Crystal	Case	Functional	Remark	Common logarithm of an upper bound on the high-pressure-limit rate constant in s⁻¹ at 200 °C	Common logarithm of an upper bound on the high-pressure-limit rate constant in s⁻¹ at 300 °C	Common logarithm of an upper bound on the high-pressure-limit rate constant in s⁻¹ at 400 °C
gas-phase reaction [Sr(OtBu)2]2 → 2 Sr(OtBu)2	-	a collision-limit estimate on r²SCAN-D4//PBE0-D3(BJ)	not checked against measurements	-6.4	-1.4	2.1
gas-phase reaction GaF3(OH2) → GaF3 + H2O	-	a collision-limit estimate on CCSD(T)//PBE0-D3(BJ)	not checked against measurements	5.1	7.0	8.4
gas-phase reaction MnI → Mn + I	-	a collision-limit estimate on ωB97M(2)//PBE0-D3(BJ)	not checked against measurements	-10.8	-6.5	-3.5
gas-phase reaction NbCl4(NEt2) → NbCl4 + NEt2	-	a collision-limit estimate on ωB97M-V//PBE0-D3(BJ)	not checked against measurements; unsure, as CCSD(T) disagrees	-5.5	-1.1	2.0
the gas-phase reaction [GaCl2(OH)]2 → 2 GaCl2(OH)	-	a collision-limit estimate on r²SCAN-D4//PBE0-D3(BJ)	not checked against measurements	-1.9	2.0	4.7
gas-phase reaction AlMe(NMe2)2 → AlMe(NMe2) + NMe2	-	a collision-limit estimate on PBE0-D3(BJ)	not checked against measurements	-20.1	-13.2	-8.3
gas-phase reaction ScCp2(OSiMe3) → ScCp2 + OSiMe3	-	a collision-limit estimate on ωB97M-V//PBE0-D3(BJ)	not checked against measurements; unsure, as CCSD(T) disagrees	-36.4	-26.5	-19.6
the gas-phase reaction GaH2F → GaH2 + F	-	a collision-limit estimate on r²SCAN-D4//PBE0-D3(BJ)	not checked against measurements	-43.7	-33.2	-25.8
gas-phase reaction BeEt2 → BeEt + Et	-	a collision-limit estimate on PBE0-D3(BJ)	not checked against measurements	-18.7	-12.0	-7.4
gas-phase reaction AgCl(PEt3) → AgCl + PEt3	-	a collision-limit estimate on CCSD(T)//PBE0-D3(BJ)	not checked against measurements	-3.5	0.3	2.9
gas-phase reaction Ti(NHtBu)(NMe2)3 → Ti(NMe2)3 + NHtBu	-	a collision-limit estimate on CCSD(T)//PBE0-D3(BJ)	not checked against measurements	-21.4	-14.2	-9.1
gas-phase reaction AlCl3(SMe2) → AlCl3 + Me2S	-	a collision-limit estimate on ωB97M-V//PBE0-D3(BJ)	not checked against measurements	4.6	6.9	8.6
gas-phase reaction ZrCl2(OiPr)2 → ZrCl(OiPr)2 + Cl	-	a collision-limit estimate on ωB97M-V//PBE0-D3(BJ)	not checked against measurements	-38.0	-28.3	-21.6
gas-phase reaction MnCp(CO)2(PH3) → MnCp(CO)2 + PH3	-	a collision-limit estimate on ωB97M(2)//PBE0-D3(BJ)	not checked against measurements; far from the other functionals; a ground state's spin is unsure	-10.3	-5.2	-1.6
gas-phase reaction [NiBr2]2 → 2 NiBr2	-	a collision-limit estimate on PBE0-D3(BJ)	not checked against measurements; a ground state's spin is unsure	2.6	5.2	6.9
gas-phase reaction Ir(C5Me5)(cod) → Ir(cod) + C5Me5	cod: 1,5-cyclooctadiene	a collision-limit estimate on r²SCAN-D4//PBE0-D3(BJ)	not checked against measurements	-27.2	-18.6	-12.6
gas-phase reaction SiEtCl3 → SiEtCl2 + Cl	-	a collision-limit estimate on r²SCAN-D4//PBE0-D3(BJ)	not checked against measurements	-33.0	-24.3	-18.1
gas-phase reaction WCl3(NMe2)3 → WCl3(NMe2)2 + NMe2	-	a collision-limit estimate on r²SCAN-D4//PBE0-D3(BJ)	not checked against measurements	-2.1	1.8	4.6
the gas-phase reaction PMe2(iBu) → PMe2 + iBu	-	a collision-limit estimate on CCSD(T)//PBE0-D3(BJ)	not checked against measurements	-13.0	-7.2	-3.1
gas-phase reaction AlF3(C2H4) → AlF3 + C2H4	-	a collision-limit estimate on r²SCAN-D4//PBE0-D3(BJ)	not checked against measurements	8.5	9.9	10.8
gas-phase reaction MoF3 → MoF2 + F	-	a collision-limit estimate on ωB97M-V//PBE0-D3(BJ)	not checked against measurements	-41.1	-31.0	-23.8
gas-phase reaction Ca(OMe)2 → Ca(OMe) + OMe	-	a collision-limit estimate on CCSD(T)//PBE0-D3(BJ)	not checked against measurements	-27.0	-19.2	-13.7
the gas-phase reaction B(tBu)Cl2 → BCl2 + tBu	-	a collision-limit estimate on CCSD(T)//PBE0-D3(BJ)	not checked against measurements	-24.9	-17.1	-11.7
gas-phase reaction YCl3(py) → YCl3 + pyridine	py: pyridine	a collision-limit estimate on ωB97M(2)//PBE0-D3(BJ)	not checked against measurements	-0.1	3.1	5.3